First-principles data

Q: What does PBEsol+DMFT give for L12 VCo<sub>3</sub>?
A: The maximum long-time d-shell magnetic moment in the paramagnetic phase is 0.215 Bohr magnetons, the maximum instantaneous local moment of a d shell is 1.843 Bohr magnetons and the quasiparticle mass enhancement factor m*/m<sub>b</sub> is 1.489.

Q: What does r2SCAN-L give for FeGe2 (I4/mcm) (+0.75% uniaxial strain along [001])?
A: The magnetization M is 0.44 Bohr magnetons per atom.